[r2SCAN+rVV10] OH-terminated α-cristobalite SiO2(101), 4.9 single SiOH/nm², reaction O-Co(iPr-amd)* + H2O → O-Co(OH)* + HiPr-amd (co-reactant's ligand exchange; following O-H* + Co(iPr-amd)2 → O-Co(iPr-amd)* + HiPr-amd; the grafted Co is bonded to one O and one OH of the surface; iPr-amd = N,N'-diisopropylacetamidinato), 1.63 nm² surface cell (remark: the reference surface isn't in its lowest form; the reference surface relaxed to a lower form): Co–O distance for the bond formed in the reaction, in the product = 1.76 Å
[HSE06 ΔSCF on r2SCAN+rVV10 geometries] (-111)-oriented monoclinic HfO2 after surface hydroxylation (2.3 × 10¹⁴ terminal and 2.3 × 10¹⁴ bridging OH groups/cm²), C atom (in C16H40N4Ta; bonded to 3 H and C; one of 9 alike) of reacted Ta(NtBu)(NEt2)3 (turned into C16H40N4Ta (with H from the slab, on O)), θ = 0.57 nm⁻² (remark: not checked against measurements; other products may be lower): core-level C 1s binding-energy shift (relative to C bonded to 3 H and C in gaseous Ta(NtBu)(NEt2)3, a mean over 9 such atoms) = -0.09 eV
[harmonic transition-state theory on rev-vdW-DF2] bond-breaking step (CH3)3CNH2* → CH3C(CH2)(CH3)NH2* + hydrogen adatom on molybdenum (110) with a preadsorbed CH2CHCH2 density of 2.7 nm⁻², surface cell area 1.12 nm² (remark: this method missed its lab check on clean surfaces' barriers; any barrier to entering the layer is left out; may be too fast, as any rise to the separated fragments isn't counted): log10 of the probability of reaction per impinging gas molecule at 300 °C, provided the layer does not block it = -2.0
[rev-vdW-DF2] Zr(CH3C(CH2)CH3)Br3(ads) → ZrBr3(ads) + CH3C(CH2)CH3(ads) on D0₂₃ ZrAl3(110) (Al-terminated) (remark: this method puts whole depositions too far uphill): ΔEr (each adsorbed species calculated separately) = 0.40 eV
[LAK on r2SCAN geometries] amorphous indium-zinc oxide (1:5 In:Zn), Zn atom (bonded to 4 O; 2.57 Å from the defect) at interstitial H (charge +1; as a hydroxyl; nearest metals Zn at 2.4 Å, Zn at 2.6 Å, Zn at 2.6 Å, Zn at 2.8 Å and Zn at 2.9 Å) (remark: such values missed their lab check; a learned potential made the glass; includes a lasting rearrangement of the glass): C_Q(⁶⁷Zn) = -8.7 MHz
[HSEsol] rhombohedral lanthanum aluminum oxide, H–Ca defect pair (H_{i}–Ca_{La}), ground-state configuration in each charge state (remark: rough, as the host's stress is far from linear; not checked against measurements): defect relaxation volume for q = 0 = 1.0 Å^3, slope of the defect formation energy versus biaxial strain in the (001) plane (tensile positive) for charge state 0 = -42 meV/%, strain derivative of the defect formation energy for uniaxial stress along [100] (tensile strain positive), charge state 0, minimum over defect orientations = -24 meV/%, highest slope of formation energy vs. tensile strain among defect orientations, uniaxial stress along [100], charge 0 = 1 meV/%
[DFT-r2SCAN] amorphous gallium-zinc oxide (1:1 Ga:Zn), Ga atom (bonded to 4 O; 3.09 Å from the defect) at an O vacancy with one H 4.0 Å away (charge -1; as H on metal; the missing O was bonded to 2 Ga and 2 Zn; the metals nearest to the vacant site are Ga at 1.3 Å, Zn at 1.8 Å, Zn at 2.1 Å, Zn at 3.2 Å and Zn at 3.4 Å) (remark: such values missed their lab check; a learned potential made the glass; metals trap two of the electrons): C_Q (e²qQ/h) of ⁷¹Ga = -13.8 MHz, electric-field-gradient (EFG) asymmetry η = 0.41
[DFT-r2SCAN] TaN (P-62m), Cr migration by the interstitial mechanism (remark: not checked against measurements; may not be converged with the cell's size; a lower path may be missing): formation energy of the highest transition state for Cr migration, referenced to bulk Cr = 9.28 eV
[PBEsol ΔSCF on r2SCAN geometries] orthorhombic Hf0.5Zr0.5O2 MIM structure (W(001) electrodes, O excess of 6.0 atoms/nm²), W atom (bonded to 1 N at 1.90 Å, 1 O at 1.94 Å and 5 W at 2.61 to 3.27 Å; bonded to the added N; in the electrode's outer plane that the polarization points towards) at interstitial N (in the electrode's outer plane that the polarization points towards) in a stack (remark: atoms' shifts narrowly missed their lab check; one small model of the interface; the stack has a lower, rebuilt form; atoms move off their sites): W 4f chemical shift relative to the same atom in the absence of the defect = 0.43 eV, initial-state term of ΔEB(W 4f) relative to the same atom in the defect-free model = 0.32 eV, final-state relaxation contribution to the W 4f BE shift vs. the same atom with no defect = 0.11 eV
[r2SCAN with HSE06 band edges + a polaron self-interaction correction] HZO (P-1, No. 2), Cd at the Hf position, alloy with an ordered atomic arrangement (remark: a charge may not be stable; such peaks were too low in GaN): luminescence band maximum for radiative capture of an electron by the defect with charge -1 = 3.08 eV
[r2SCAN+rVV10] amorphous Al2SiO5, one H2O molecule, at one cell's bottleneck, in a ring of 5 Al, 3 Si and 8 O atoms, centred 1.45 Å from the nearest atom of the undisturbed glass, closest contact H to O 1.65 Å, at the transition state (remark: a learned potential made the glass; bonds of the glass change; for the intact gas, which may also react with the glass; one of the path's saddles is unconfirmed, so the barrier may be too low; a lower path may be missing): highest harmonic frequency of the guest (host atoms fixed) = 3280 1/cm, 2nd highest harmonic frequency of the guest (host atoms fixed) = 3160 1/cm, guest harm. vib. freq. (3rd highest, glass fixed) = 1620 1/cm, 4th largest harmonic wavenumber of the guest species with the host immobilized = 950 1/cm, 5th largest harmonic wavenumber of the guest species with the host immobilized = 840 1/cm, 6th largest harmonic wavenumber of the guest species with the host immobilized = 630 1/cm
[r2SCAN-D4//ωB97X-D3(BJ)] bimolecular oxidative-addition reaction between CoH(PF3)3(g) and SiH2Cl2(g) producing CoH(SiH2Cl)Cl(PF3)3(g) (remark: the same calculation in ωB97M-V missed its lab check on transition metals' reaction enthalpies; an atom bridges the metal and another atom in the product): H(products) − H(reactants) at 298 K = -60.6 kJ mol⁻¹
[RPBE on r2SCAN geometries] hexagonal rhenium (P63/mmc, No. 194), substitutional Ti solute on the Re site at the (0001) deformation fault (I2) (remark: not checked against measurements): E_seg at the site nearest the fault plane, negative for binding = -0.455 eV
[rev-vdW-DF2] CF3C(O)CCO adsorbate on Rh(100): shortest C-Rh distance (adsorbate C, surface Rh) = 1.99 Å, shortest O-Rh distance (adsorbate O, surface Rh) = 2.13 Å, maximum O-C bond length within the adsorbate = 1.36 Å, d_max(C-C) within the adsorbate = 1.53 Å, d_C–F of the adsorbed species = 1.35 Å
[DFT (LDA)] monoclinic (P21/c) Hf0.75Zr0.25O2 with Al on 6.25% of the cation sites and compensating vacancies on 1.56% of the O sites, stress-free, one quasi-random Hf23Zr7Al2O63 cell: mean static dielectric constant at fixed strain = 17.6, lowest principal static dielectric constant at constant strain = 14.7, intermediate principal component of the static permittivity tensor (clamped) = 18.1, highest principal static k value at fixed strain = 19.8
[r2SCAN+rVV10] TiO2/GeO2 superlattice (rutile phase, (101) stacking), m = 2 and n = 2 cation layers, stress σ = 0, SG P21/c, parent rutile basis (remark: not checked against measurements): unit cell parameter a = 4.491 Å, lattice parameter b = 4.487 Å, lattice parameter c = 2.927 Å, cell volume per formula unit = 29.49 Å^3, maximum absolute deviation of the lattice angles α, β, γ from 90° = 0.2 °
[ωB97M-V/SMD//B3LYP-D4] ZrF3-NH2 + HF2⁻ reaction in water (Zr–N cleavage, cluster model of an oxidized Zr nitride surface), explicit solvation by 3 further H2O, 1 mol dm⁻³ etchant, mechanism in which the metal first coordinates the new ligand (remark: this method missed its lab check; includes the metal's uptake of water; the metal may hold too few waters): electronic energy of the exit-channel complex relative to the separated-reactant asymptote = -288.2 kJ mol⁻¹
[HSE06 on r2SCAN geometries] amorphous gallium-zinc oxide (1:5 Ga:Zn), O atom (bonded to 2 Ga and 1 Zn; 3.14 Å from the defect) at interstitial H (charge -1; as H on metal; nearest metals Zn at 1.5 Å, Zn at 2.0 Å, Zn at 2.7 Å, Zn at 2.8 Å and Zn at 3.0 Å) (remark: such values missed their lab check; a learned potential made the glass; usually not the lowest form at this charge): ¹⁷O quadrupolar coupling constant C_Q = 5.36 MHz
[r2SCAN+rVV10] aluminum-doped ZrO2, monoclinic P21/c polymorph, 12.5% cation-site substitution, 3.12% of O sites vacant as compensation, polar-phase (001) in-plane lattice, ε∥ = 0%, this phase in its lowest-energy epitaxial orientation, single quasirandom Zr28Al4O62 supercell: mass density ρ = 5.549 g/cc, effective frequency of the polar phonons = 344 1/cm
[DFT-r2SCAN] beta-silicon nitride, C at the Si position, spin magnetic moments of 0 and 1 μB in charge states -2 and -3, respectively (remark: one charge is never the lowest (negative U)): ΔQ (-2/-3) = 5.34 amu^½ Å, maximum atomic displacement between charge states -2 and -3 = 0.90 Å
[r2SCAN + Kubo-Greenwood on PBEsol geometries] tetragonal copper dialuminide (I4/mcm, No. 140), gallium atoms randomly occupying aluminum lattice sites, 24.8 defects per 100 lattice sites, i.e. 37% of the Al sublattice, static lattice, directionally averaged (remark: may be somewhat high, as the method gives the perfect crystal a resistivity too): electrical resistivity in the T → 0 limit = 4.7 μΩ cm, residual resistivity per unit defect concentration = 0.19 μΩ cm per % of sites
[rev-vdW-DF2] bilayer of H-MoSTe (Te-Mo-S from the bottom) on H-MoSTe (S-Mo-Te from the bottom) midway between AbA BaB and AbA CbC stacking, stacking notation starts at the bottom, capitals mark anions (remark: not checked against measurements; sensitive to the choice of valence shells): total energy minus that of the AbA BaB stacking sequence = 41.12 meV per unit cell, d_int (distance between the layers' facing atomic planes) = 3.741 Å
[DD-r2SCAN] monoclinic ZrO2 (P21/c), Mg on Zr's site, net spin 1 μB at charge -1 and 0 μB at charge -2 (remark: one charge is never the lowest (negative U)): (-/2-) level relative to the valence band maximum = 1.48 eV, (-/2-) level's depth below the conduction band minimum = 4.53 eV
[optB88-vdW on rev-vdW-DF2 geometries] uncovered (110) surface of TiO2 with the rutile structure, ordered monolayer of the carboxylic acid C7H5F9O2 (R-COOH → RCOO* + H*, R = 1H,1H,2H,2H-perfluorohexyl, H* on a surface anion), molecules packed at 2.61 per nm², 1 to a cell (remark: this kind of calculation missed its lab check; sensitive to the slab's thickness; such changes were mostly too negative): work function shift relative to the uncoated surface, from the vacuum potential step in the absence of band bending = -0.24 eV
[r2SCAN with HSE06 band edges] cubic carbon (Fd-3m, No. 227), Zn interstitial defect, under the most favourable growth conditions for the dopant, Δμ_Zn = 0 eV relative to the elemental phase (remark: a lower state may be missing; not checked against measurements): formation energy E_f of the defect with charge +1 for a Fermi level at the top of the valence band = 17.50 eV, formation energy E_f of the defect with charge 0 for a Fermi level at the top of the valence band = 18.54 eV, formation energy E_f of the defect with charge -2 for a Fermi level at the top of the valence band = 26.36 eV, defect formation energy E^f for a mid-gap Fermi level = 18.54 eV
[ωB97M-V/C-PCM//B3LYP-D4] aqueous cleavage of the Si-H bond of SiF3-H by F⁻ with NH4⁺, 3 more waters included explicitly, 1 mol dm⁻³ etchant with its components already associated, proceeds associatively (remark: this method missed its lab check): Gibbs free energy of the reactant complex relative to the separated reactants at 25 °C = 36.5 kJ mol⁻¹, ΔG(INT1, adduct) at 25 °C relative to separated reactants = -28.7 kJ mol⁻¹, Gibbs free energy of TS2 (Si–O bond formation) relative to the separated reactants at 25 °C = -13.6 kJ mol⁻¹, second-intermediate free energy referenced to the free reactants (adduct, 25 °C) = -16.5 kJ mol⁻¹, Gibbs energy of the third transition state relative to the separated reactants (Si-H breaks and 3 H transfers, 25 °C) = 40.3 kJ/mol, ΔGPC relative to isolated reactants (T = 25 °C) = -123.0 kJ mol⁻¹
[r2SCAN+rVV10] a shorted capacitor of wurtzite Al0.67Sc0.33N (0001) between Mo(110) electrodes, 8 cation planes thick, ordered alloy with zigzag chains of the rarer cation, bcc Mo strained to fit the film, abrupt single-domain model, with Ta in place of the metal of the electrode's first plane at its top interface, polarized toward the top interface (remark: not checked against measurements): ΔSBH_n (top interface, relative to unmodified) = 0.05 eV
[DFT-HSE06] hexagonal lanthanum(III) oxide (P-3m1, No. 164), migration of the Br interstitial, path: the lowest for long-range travel within one plane, charge +1 (remark: not checked against measurements): ΔP_min, lowest principal value of the transition-state elastic dipole tensor less the orientational average of the ground-state one (P > 0 for expansion) = -9.7 eV, intermediate principal component of the activation elastic dipole, saddle point minus orientation-averaged ground state (positive if it expands the crystal) = -4.2 eV, largest eigenvalue of ΔPij = Pij(saddle) − ⟨Pij(ground state)⟩ averaged over orientations (positive for lattice expansion) = 2.2 eV
[RPBE//rev-vdW-DF2] reaction Si2Cl6* → 2 SiCl3* on Co/Si-terminated CoSi(100) precovered with 0.6 iPr-dad per nm², 1.56 nm² cell, iPr-dad: 1,4-diisopropyl-1,4-diazabutadiene (remark: an adsorbed state may be short-lived; the saddle is mainly another motion than the bond's breaking; further bonds break past the saddle; the reactant is unbound in this method, so this means little): activation energy from the adsorbed reactant = 0.36 eV
[HSE06//r2SCAN+rVV10] silicon (100) surface, initially bare with p(2×2) buckled dimers, with 10.2 × 10¹⁴ S atoms/cm² adsorbed, 1.18 nm² surface cell (remark: a rebuilt layer, which a real surface needn't reach; r2SCAN+rVV10 missed its lab check on level shifts): E_VBM − E_vac for the upper half of the slab = -6.22 eV, E_CBM − E_vac for the slab's top half = -4.66 eV
[DFT-r2SCAN] amorphous mixed oxide of indium, gallium and zinc in the atomic proportions 1:2:1, Ga atom (bonded to 4 O at 1.82 to 1.87 Å) (the lower in coupling of 2 such), melt-quench model no. 7, without defects (remark: such values missed their lab check; a learned potential made the glass): C_Q (e²qQ/h) of ⁷¹Ga = 10.0 MHz, electric-field-gradient (EFG) asymmetry η = 0.28
[DFT-HSE06] Si dangling bond (backed by three Si) with added SH near the interface of nitrided SiO2 on Si(001), 1.4 angstroms inside the silicon from interface 1 (remark: one site in one model; shallow levels aren't counted; a lower structure may be missing; its depth differs with its charge): q for all EF within the Si band gap = 0.00 e